Simulation summary

When a 2D slab of PdPtTe3Se [#156] (layer count 2) is calculated with LDA, the density of states within about 0.2 eV of the Fermi level is 0.468 states/eV per atom.

When a neutral N monovacancy (site 3 of 4) in AlSc6N7 [#12] (42-atom cell, chemical potentials of the pure elements) is calculated with r2SCAN+D3(BJ)-ATM, the formation energy is 4.2 eV.

When GaIr2LaGe [#129] is calculated with r²SCAN, the volume is 19 Å³ per atom.

We ran GGA-PBEsol on neutral antisite Al on the La sublattice in AlRh4La2Ge3 [#115] (40-atom simulation cell) and found that its density of states within about 0.4 eV of the Fermi level is 0.561 states/eV per atom.

When CuPtIr4 [#38] is calculated with GAM, the density of states within about 0.4 eV of the Fermi level is 1.363 states/eV per atom.

When AgRbH2Br4 [#23] is calculated with LDA (remark: doubtful: it includes the strain energy of another functional's geometry), the formation energy is -1.0 eV per atom.

When the (11-20) facet of Co4Rh3 [#166] (t_film = 3.9 Å) is calculated with PBEsol+DMFT, the calculated band gap is 0.0 eV.

When the (100) facet of NiHfSi3 [#65] (t_film = 7.7 Å) is calculated with LDA, the density of states within about 0.2 eV of the Fermi level is 0.372 states/eV per atom.